Calculations on an O atom (bonded to 2 In and 2 Zn; 2.95 Å from the defect) at an O vacancy holding two H (charge 0; as two H on metals; the missing O was bonded to 1 Ga and 3 Zn; nearest metals Zn at 1.9 Å, Zn at 2.0 Å, Zn at 2.5 Å, Ga at 3.2 Å and Zn at 3.3 Å) in amorphous 2:1:3 indium-gallium-zinc oxide with HSE06 on r2SCAN geometries (remark: such values missed their lab check; a learned potential made the glass) yield a ¹⁷O quadrupolar coupling constant C_Q of 2.34 MHz.

Calculations on an O atom (bonded to 2 In and 2 Zn; 3.38 Å from the defect) at interstitial H (charge -1; as a hydroxyl; nearest metals In at 2.2 Å, Zn at 2.3 Å, Zn at 2.3 Å, Zn at 2.5 Å and Zn at 2.8 Å) in amorphous In-Zn oxide (In:Zn = 1:1) with HSE06 on r2SCAN geometries (remark: such values missed their lab check; a learned potential made the glass; it may ionize in a larger cell; metals trap two of the electrons, and in HSE06 such forms are almost never as stable as charge +1) yield a ¹⁷O quadrupolar coupling constant C_Q of 3.29 MHz.

With r2SCAN with semicore states, we obtain for an O atom (bonded to 3 In and 1 Ga at 1.88 to 2.33 Å) in amorphous oxide of In and Ga in the atomic ratio 2:1 (quenched structure 5, no defects) (remark: such values missed their lab check; a learned potential made the glass) a ¹⁷O quadrupolar coupling constant C_Q of 2.18 MHz.

Calculations on an O atom (bonded to 3 In and 1 Ga at 1.89 to 2.23 Å) in amorphous oxide of In and Ga in the atomic ratio 1:2 (quenched structure 6, no defects) with LAK on r2SCAN geometries (remark: such values missed their lab check; a learned potential made the glass) yield a ¹⁷O quadrupolar coupling constant C_Q of 1.23 MHz.

Calculations on an O atom (neighbours Ga at 1.90 Å (which has 5 O), Zn at 1.99 Å (3 O), In at 2.20 Å (5 O), In at 2.22 Å (5 O); 2.56 Å from the defect) at interstitial H (charge -1; as H on metal; nearest metals Zn at 1.8 Å, In at 1.9 Å, Ga at 2.9 Å, Zn at 2.9 Å and In at 3.1 Å) in amorphous In-Ga-Zn oxide (In:Ga:Zn = 1:4:1) with LAK on r2SCAN geometries (remark: such values missed their lab check; a learned potential made the glass; usually not the lowest form at this charge) yield a ¹⁷O quadrupolar coupling constant C_Q of 2.87 MHz and a η (EFG) of 0.50.

Calculations on an O atom (bonded to 2 Ga and 1 Zn at 1.84 to 2.01 Å) (the higher in coupling of 2 such) in amorphous oxide of Ga and Zn in the atomic ratio 1:1 (quenched structure 8, no defects) with LAK on r2SCAN geometries (remark: such values missed their lab check; a learned potential made the glass) yield a ¹⁷O quadrupolar coupling constant C_Q of 4.37 MHz.

Calculations on an O atom (bonded to 2 In and 1 Ga; 2.87 Å from the defect) at an O vacancy holding two H (charge +2; as one H on metal and a hydroxyl; the missing O was bonded to 3 Ga; nearest metals Ga at 1.9 Å, Ga at 2.0 Å, Ga at 2.4 Å, In at 3.3 Å and Ga at 3.3 Å) in amorphous oxide of In and Ga in the atomic ratio 1:1 with r2SCAN (remark: such values missed their lab check; a learned potential made the glass) yield a ¹⁷O quadrupolar coupling constant C_Q of 6.21 MHz and a η (EFG) of 0.25.

Calculations on an O atom (bonded to 4 In; 2.74 Å from the defect) at an O vacancy (charge +2; the missing O was bonded to 3 In; nearest metals In at 2.3 Å, In at 2.7 Å, In at 2.8 Å, Zn at 2.9 Å and Zn at 3.0 Å) in amorphous oxide of In and Zn in the atomic ratio 2:1 with r2SCAN (remark: such values missed their lab check; a learned potential made the glass; includes a lasting rearrangement of the glass; the sign means little, as η is near 1) yield a ¹⁷O quadrupolar coupling constant C_Q of -1.86 MHz and a η (EFG) of 0.97.

With LAK on r2SCAN geometries, we obtain for an O atom (bonded to 2 In and 2 Zn; 2.59 Å from the defect) at interstitial H (charge -1; as a hydroxyl; nearest metals Zn at 2.4 Å, Ga at 2.4 Å, In at 2.7 Å, Zn at 2.8 Å and Zn at 2.8 Å) in amorphous 1:3:2 indium-gallium-zinc oxide (remark: such values missed their lab check; a learned potential made the glass; metals trap two of the electrons, and in HSE06 such forms are almost never as stable as charge +1) a ¹⁷O quadrupolar coupling constant C_Q of 1.48 MHz.

With r2SCAN, we obtain for an O atom (bonded to 2 Ga and 1 Zn; 2.66 Å from the defect) at an O vacancy holding one H (charge -1; as H on metal; the missing O was bonded to 3 Ga; nearest metals Ga at 1.9 Å, Ga at 2.0 Å, Ga at 2.5 Å, Ga at 2.9 Å and Zn at 3.0 Å) in amorphous oxide of Ga and Zn in the atomic ratio 5:1 (remark: such values missed their lab check; a learned potential made the glass; metals trap two of the electrons; includes a lasting rearrangement of the glass) a ¹⁷O quadrupolar coupling constant C_Q of 4.53 MHz and a η (EFG) of 0.39.

With HSE06 on r2SCAN geometries, we obtain for an O atom (bonded to 1 In and 2 Ga; 3.27 Å from the defect) at an O vacancy with one H 2.6 Å away (charge -1; as H on metal; the missing O was bonded to 3 In; the metals nearest to the vacant site are In at 1.5 Å, In at 2.0 Å, In at 2.3 Å, Ga at 3.1 Å and Zn at 3.2 Å) in amorphous 2:3:1 indium-gallium-zinc oxide (remark: such values missed their lab check; a learned potential made the glass; metals trap two of the electrons, and in HSE06 such forms are almost never as stable as charge +1) a ¹⁷O quadrupolar coupling constant C_Q of 4.79 MHz.

Calculations on an O atom (bonded to 2 In and 1 Ga; 2.96 Å from the defect) at an O vacancy holding two H (charge 0; as two H on metals; the missing O was bonded to 2 In and 1 Ga; nearest metals In at 1.8 Å, In at 2.1 Å, Ga at 2.9 Å, In at 3.2 Å and In at 3.5 Å) in amorphous 10:1:1 indium-gallium-zinc oxide with r2SCAN (remark: such values missed their lab check; a learned potential made the glass) yield a ¹⁷O quadrupolar coupling constant C_Q of 5.29 MHz and a η (EFG) of 0.35.